Calculated properties

formula & space group & system & theory & remark & result \\
\hline
WCr(001) & Imma & thickness t = 17.0 Å & r2SCAN+rVV10 & - & E$_{vac}$ − E$_F$ 4.97 eV \\
Ca4MgCo3S8 & Fmm2 & - & PBEsol & - & magnetization M 0.10 μB/atom \\
CaP$_2$N$_4$ & Cc & neutral P antisite on the N site (site 3 of 4), 28 atoms/cell & HSE06 & - & calculated largest energy gap near the Fermi level 4.200 eV; calculated E$_{gap}$ (HOMO-LUMO) 4.200 eV \\
K$_2$TlBr$_3$(001) & Immm & thickness t = 7.0 Å & HSE06 & - & mean nearest-neighbour distance 3.298 Å; geometric slab thickness excluding atomic radii 4.746 Å; minimum nearest-neighbour distance 3.249 Å \\
Fe8Co & I4/mmm & - & PBEsol+DMFT & - & largest lasting magnetic moment of any d shell in the paramagnetic regime 2.015 μB; maximum equal-time d-shell moment 2.474 μB \\
Cu$_2$CdSnS$_2$Se$_2$ & Fmm2 & substitutional Bi impurity at the Sn site, 1 out of 4 & PBEsol & doubtful & cell spin magnetic moment 0.275 μB; max. atomic spin moment m$_s$ 0.029 μB \\
GaAl4B3N8 & Cm & neutral N interstitial, 48-atom cell & r2SCAN & - & cell spin magnetic moment 1 μB; max. atomic spin moment m$_s$ 0.246 μB \\
W4Mo2C3 & Cm & (010) surface, 13.5 Å film & PBEsol & - & DOS near E$_F$ (about ±0.2 eV) 0.684 states/eV per atom \\